First-principles data

Crystal & Symmetry & Method & Volume [Å³/atom] \\
\hline
tetragonal Zr$_{2}$Mn$_{4}$ZnN$_{2}$ & I4mm, tetragonal & r²SCAN+rVV10 & 13 \\
Zr2BeSiS & P-6m2 & DFT (r2SCAN) & 16 \\